formula	case	method	remark	result
a free-standing (011) film of 12 cation layers cut from polar orthorhombic (Pca21) HfO2	polar axis c, bare	r2SCAN+rVV10	not checked against measurements; includes the effect of the field from its faces' net charge; it may have no barrier to the lower form; only metastable	surface excess energy per unit area relative to the parent crystal, averaged over both sides 2.402 J/m²; energy with respect to the bulk monoclinic (P21/c) phase 508.8 meV per cation; relative energy (vs. this slab's lowest-energy structure found) 86 meV per cation
vacuum-separated Hf0.5Zr0.5O2 (001) slab containing 6 cation planes and constructed from the non-centrosymmetric orthorhombic structure (space group Pca2_1)	polar axis c, Hf and Zr in alternate planes, with 2 × (O replaced by NH) on each face per 26 Å² cell, faces named by its polarization as cut	r2SCAN+rVV10	not checked against measurements; the film left that phase as it relaxed, and what it became depends on the search	surface excess energy per unit area, averaged over the top and bottom surfaces and referenced to the crystal and free NH3 and H2O at 0 K 3.059 J/m²; E_form referenced to monoclinic P21/c bulk and free molecular NH3 and H2O at 0 K 880.9 meV per cation
vacuum-separated ZrO2 (011) slab containing 8 cation planes and constructed from the non-centrosymmetric orthorhombic structure (space group Pca2_1)	top and bottom surfaces each with 1 adsorbed H2O per 38 Å² cell, polar direction c	r2SCAN+rVV10	not checked against measurements; includes the effect of the field from its faces' net charge; it may have no barrier to the lower form; only metastable	surface excess energy per unit area relative to the parent crystal and gaseous H2O at 0 K, averaged over both sides 1.110 J/m²; total energy referenced to the bulk monoclinic (P21/c) crystal and isolated H2O molecules at T = 0 K 362.5 meV per cation; relative energy (vs. this slab's lowest-energy structure found) 40 meV per cation